HSE06+D3(BJ) gives ordered W$_{0.25}$Mo$_{0.75}$STe (space group P-6m2) (sheared by +2.25% between the [11-20] and [1-100] axes) a calculated band gap of 0.00 eV.
r2SCAN gives CrPt$_5$ (space group P4/mmm) a calculated band gap of 0.00 eV.
vdW-DF-cx predicts that CaN$_6$ (space group Fddd) (-1.2% biaxial strain parallel to (100)) has a calculated band gap of 3.48 eV.
HSE06 gives Ge$_2$Ni$_2$PdTi (space group P-6m2) (at the lattice parameters of PdCoNi$_2$Ge$_2$) a calculated band gap of 0.00 eV.
MS2 gives ordered V$_2$In$_{0.5}$Al$_{0.5}$C (space group P-6m2) a calculated band gap of 0.00 eV.
HISS predicts that LuMn$_2$Sn$_2$ (space group I4/mmm) (biaxially strained by -4.5% in the (100) plane, cell otherwise fixed) (remark: not the ground state; doubtful) has a calculated band gap of 0.00 eV.
ωB97X predicts that delafossite AgInO$_2$ (space group R-3m) has a calculated band gap of 6.49 eV. In experiments on AgInO2 (R-3m), the band gap is 1.9 eV (α, delafossite).
HSE06 predicts that RuCo4Ni5 (space group P3m1) has a calculated band gap of 0.00 eV.